Q: What does LAK + Landauer transport give for the asymmetric 61.9° grain boundary (1 -5 5)/(-7 -1 1) (Σ17) in CsCl-type RhAl (remark: the same calculation in r2SCAN missed its lab check on pure metals' clean boundaries; a form of nearly equal energy has another resistance)?
A: The RA is 6.80 fΩ m², the average reflection probability R for electrons incident from the (1 -5 5) grain is 73.0 %, the average reflection probability R for electrons incident from the (-7 -1 1) grain is 75.5 % and the Landauer conductance per unit area is 0.1092 ×10¹⁵ S/m².

Q: What does PBEsol + Landauer transport give for the Os(0001) (A3)/Ir(111) (A1) heterojunction (stack given from the bottom up, maximum strain 0.4%, parallel close-packed rows) (remark: the same calculation in r2SCAN missed its lab check; an idealized interface)?
A: The RA is 0.324 fΩ m², the mean reflection coefficient for electrons arriving from the bottom Os layer is 25.3 %, the R̄ (incident from top Ir) is 43.4 % and the Landauer conductance per unit area is 1.059 ×10¹⁵ S/m².

Q: What does LAK + Landauer transport give for the metal-to-metal interface of fcc Cu(111) with an interfacial O dose of 3 × 10¹⁴ at/cm² (listed bottom first, close-packed rows parallel across the junction, the two leads twinned) (remark: the same calculation in r2SCAN missed its lab check on sharp joins of pure metals; an idealized interface)?
A: The RA is 0.352 fΩ m², the mean electron reflection probability is 28.2 % and the Landauer conductance per unit area is 0.8021 ×10¹⁵ S/m².

Q: What does LAK + Landauer transport give for the asymmetric 33.6° grain boundary (-2 -13 5)/(-3 -3 2) (Σ33) in fcc Rh (remark: the same calculation in r2SCAN missed its lab check)?
A: The RA is 0.465 fΩ m², the average reflection probability R for electrons incident from the (-2 -13 5) grain is 53.1 %, the average reflection probability R for electrons incident from the (-3 -3 2) grain is 50.5 % and the Landauer conductance per unit area is 1.115 ×10¹⁵ S/m².